Simulation summary

When O vacancy in amorphous In–Ga–Zn–O with a cation ratio In:Ga:Zn of 3:1:1 (mean over samples) is calculated with HSE06 + transition-state theory with r2SCAN prefactors (remark: a learned potential made the glass; not checked against measurements), the base-10 logarithm of the defect diffusivity in cm²/s at 100 °C in the +2 charge state is -19.3, the base-10 logarithm of the defect diffusivity in cm²/s at 200 °C in the +2 charge state is -15.5, the base-10 logarithm of the defect diffusivity in cm²/s at 300 °C in the +2 charge state is -13.0 and the base-10 logarithm of the defect diffusivity in cm²/s at 400 °C in the +2 charge state is -11.3.